Computed values

Task: estimate the Boltzmann equation in PET-OMat, on a structure that the potential relaxed and DFT didn't result for Ni2O12Pb2TlV3 (space group #142) (temperature: 300).
Answer: mean LTC at 300 K (phonon Boltzmann equation, machine-learned force field) 0.86 W/m·K, κL along the highest-κL direction (BTE, MLIP, 300 K) 0.93 W/m·K, smallest principal value of the MLIP-based BTE lattice thermal conductivity tensor at 300 K 0.71 W/m·K, ratio of maximum to minimum directional lattice thermal conductivity at 300 K from the Boltzmann transport equation with a machine learning interatomic potential 1.30, orientation-averaged phonon thermal conductivity at 300 K excluding phonon-isotope scattering (BTE with MLIP force constants) 0.86 W/m·K and mean relative phonon linewidth at 300 K (BTE, machine-learning potential) 4.80 %

Task: estimate the Boltzmann equation in PET-OMat, on a structure that the potential relaxed and DFT didn't result for Al3CrMg2O8 (space group #166) (temperature: 300).
Answer: mean LTC at 300 K (phonon Boltzmann equation, machine-learned force field) 32.36 W/m·K, κL along the highest-κL direction (BTE, MLIP, 300 K) 40.03 W/m·K, smallest principal value of the MLIP-based BTE lattice thermal conductivity tensor at 300 K 28.53 W/m·K, ratio of maximum to minimum directional lattice thermal conductivity at 300 K from the Boltzmann transport equation with a machine learning interatomic potential 1.40, orientation-averaged phonon thermal conductivity at 300 K excluding phonon-isotope scattering (BTE with MLIP force constants) 32.78 W/m·K and mean relative phonon linewidth at 300 K (BTE, machine-learning potential) 0.76 %

Q: What does Boltzmann equation in PET-MAD, on a structure that the potential relaxed and DFT didn't give for AlGa3N4 (space group #121) (temperature: 300)?
A: The mean LTC at 300 K (phonon Boltzmann equation, machine-learned force field) is 119.61 W/m·K, the κL along the highest-κL direction (BTE, MLIP, 300 K) is 121.76 W/m·K, the smallest principal value of the MLIP-based BTE lattice thermal conductivity tensor at 300 K is 115.30 W/m·K, the ratio of maximum to minimum directional lattice thermal conductivity at 300 K from the Boltzmann transport equation with a machine learning interatomic potential is 1.06, the orientation-averaged phonon thermal conductivity at 300 K excluding phonon-isotope scattering (BTE with MLIP force constants) is 131.09 W/m·K and the mean relative phonon linewidth at 300 K (BTE, machine-learning potential) is 0.32 %.

Q: What does Boltzmann equation in PET-MAD, on a structure that the potential relaxed and DFT didn't give for La2O3 (space group #167) (temperature: 300)?
A: The mean LTC at 300 K (phonon Boltzmann equation, machine-learned force field) is 6.15 W/m·K, the κL along the highest-κL direction (BTE, MLIP, 300 K) is 6.77 W/m·K, the smallest principal value of the MLIP-based BTE lattice thermal conductivity tensor at 300 K is 4.91 W/m·K, the ratio of maximum to minimum directional lattice thermal conductivity at 300 K from the Boltzmann transport equation with a machine learning interatomic potential is 1.38, the orientation-averaged phonon thermal conductivity at 300 K excluding phonon-isotope scattering (BTE with MLIP force constants) is 6.15 W/m·K and the mean relative phonon linewidth at 300 K (BTE, machine-learning potential) is 3.13 %.

Q: What does Boltzmann equation in PET-OMat, on a structure that the potential relaxed and DFT didn't give for Al2Cu3HgO12Ta2 (space group #201) (temperature: 300)?
A: The mean LTC at 300 K (phonon Boltzmann equation, machine-learned force field) is 4.37 W/m·K, the κL along the highest-κL direction (BTE, MLIP, 300 K) is 4.37 W/m·K, the smallest principal value of the MLIP-based BTE lattice thermal conductivity tensor at 300 K is 4.37 W/m·K, the ratio of maximum to minimum directional lattice thermal conductivity at 300 K from the Boltzmann transport equation with a machine learning interatomic potential is 1.00, the orientation-averaged phonon thermal conductivity at 300 K excluding phonon-isotope scattering (BTE with MLIP force constants) is 4.39 W/m·K and the mean relative phonon linewidth at 300 K (BTE, machine-learning potential) is 1.74 %.

Q: What does Boltzmann equation in PET-MAD, on a structure that the potential relaxed and DFT didn't give for Ga19P4Sb15 (space group #146) (temperature: 300)?
A: The mean LTC at 300 K (phonon Boltzmann equation, machine-learned force field) is 14.08 W/m·K, the κL along the highest-κL direction (BTE, MLIP, 300 K) is 14.35 W/m·K, the smallest principal value of the MLIP-based BTE lattice thermal conductivity tensor at 300 K is 13.54 W/m·K, the ratio of maximum to minimum directional lattice thermal conductivity at 300 K from the Boltzmann transport equation with a machine learning interatomic potential is 1.06, the orientation-averaged phonon thermal conductivity at 300 K excluding phonon-isotope scattering (BTE with MLIP force constants) is 14.22 W/m·K and the mean relative phonon linewidth at 300 K (BTE, machine-learning potential) is 0.63 %.

Q: What does Boltzmann equation in PET-OMat, on a structure that the potential relaxed and DFT didn't give for MnIn2O4 (space group Fd-3m) (temperature: 300, grain: 50)?
A: The mean LTC at 300 K (phonon Boltzmann equation, machine-learned force field) is 16.22 W/m·K, the κL along the highest-κL direction (BTE, MLIP, 300 K) is 16.22 W/m·K, the smallest principal value of the MLIP-based BTE lattice thermal conductivity tensor at 300 K is 16.22 W/m·K, the ratio of maximum to minimum directional lattice thermal conductivity at 300 K from the Boltzmann transport equation with a machine learning interatomic potential is 1.00, the orientation-averaged phonon thermal conductivity at 300 K excluding phonon-isotope scattering (BTE with MLIP force constants) is 16.23 W/m·K and the mean relative phonon linewidth at 300 K (BTE, machine-learning potential) is 1.63 %.

Q: What does Boltzmann equation in PET-MAD, on a structure that the potential relaxed and DFT didn't give for BiNaNi2Sb2Zr2 (space group #156) (temperature: 300)?
A: The mean LTC at 300 K (phonon Boltzmann equation, machine-learned force field) is 2.73 W/m·K, the κL along the highest-κL direction (BTE, MLIP, 300 K) is 3.79 W/m·K, the smallest principal value of the MLIP-based BTE lattice thermal conductivity tensor at 300 K is 0.61 W/m·K, the ratio of maximum to minimum directional lattice thermal conductivity at 300 K from the Boltzmann transport equation with a machine learning interatomic potential is 6.19, the orientation-averaged phonon thermal conductivity at 300 K excluding phonon-isotope scattering (BTE with MLIP force constants) is 2.76 W/m·K and the mean relative phonon linewidth at 300 K (BTE, machine-learning potential) is 1.30 %.

Q: What does Boltzmann equation in PET-MAD, on a structure that the potential relaxed and DFT didn't give for AgAuO4Pd (space group #26) (temperature: 300)?
A: The mean LTC at 300 K (phonon Boltzmann equation, machine-learned force field) is 15.44 W/m·K, the κL along the highest-κL direction (BTE, MLIP, 300 K) is 33.21 W/m·K, the smallest principal value of the MLIP-based BTE lattice thermal conductivity tensor at 300 K is 2.89 W/m·K, the ratio of maximum to minimum directional lattice thermal conductivity at 300 K from the Boltzmann transport equation with a machine learning interatomic potential is 11.49, the orientation-averaged phonon thermal conductivity at 300 K excluding phonon-isotope scattering (BTE with MLIP force constants) is 15.86 W/m·K and the mean relative phonon linewidth at 300 K (BTE, machine-learning potential) is 0.90 %.

Q: What does Boltzmann equation in PET-MAD, on a structure that the potential relaxed and DFT didn't give for BaMgNiPtO6 (space group C2/m) (temperature: 300)?
A: The mean LTC at 300 K (phonon Boltzmann equation, machine-learned force field) is 8.08 W/m·K, the κL along the highest-κL direction (BTE, MLIP, 300 K) is 11.15 W/m·K, the smallest principal value of the MLIP-based BTE lattice thermal conductivity tensor at 300 K is 2.55 W/m·K, the ratio of maximum to minimum directional lattice thermal conductivity at 300 K from the Boltzmann transport equation with a machine learning interatomic potential is 4.37, the orientation-averaged phonon thermal conductivity at 300 K excluding phonon-isotope scattering (BTE with MLIP force constants) is 8.36 W/m·K and the mean relative phonon linewidth at 300 K (BTE, machine-learning potential) is 1.06 %.

In the lab, HfO2 (phase not stated) shows a thermal conductivity of 1.7 W/(m K) (typical insulator ceramic).
Q: What does Boltzmann equation in PET-MAD, on a structure that the potential relaxed and DFT didn't give for HfO2 (space group #136) (temperature: 300, grain: 20)?
A: The mean LTC at 300 K (phonon Boltzmann equation, machine-learned force field) is 25.03 W/m·K, the κL along the highest-κL direction (BTE, MLIP, 300 K) is 31.19 W/m·K, the smallest principal value of the MLIP-based BTE lattice thermal conductivity tensor at 300 K is 21.95 W/m·K, the ratio of maximum to minimum directional lattice thermal conductivity at 300 K from the Boltzmann transport equation with a machine learning interatomic potential is 1.42, the orientation-averaged phonon thermal conductivity at 300 K excluding phonon-isotope scattering (BTE with MLIP force constants) is 25.18 W/m·K and the mean relative phonon linewidth at 300 K (BTE, machine-learning potential) is 1.41 %.

Q: What does Boltzmann equation in PET-MAD, on a structure that the potential relaxed and DFT didn't give for LuTaO4 (space group P2/c) (temperature: 300)?
A: The mean LTC at 300 K (phonon Boltzmann equation, machine-learned force field) is 5.52 W/m·K, the κL along the highest-κL direction (BTE, MLIP, 300 K) is 7.07 W/m·K, the smallest principal value of the MLIP-based BTE lattice thermal conductivity tensor at 300 K is 3.29 W/m·K, the ratio of maximum to minimum directional lattice thermal conductivity at 300 K from the Boltzmann transport equation with a machine learning interatomic potential is 2.15, the orientation-averaged phonon thermal conductivity at 300 K excluding phonon-isotope scattering (BTE with MLIP force constants) is 5.53 W/m·K and the mean relative phonon linewidth at 300 K (BTE, machine-learning potential) is 2.20 %.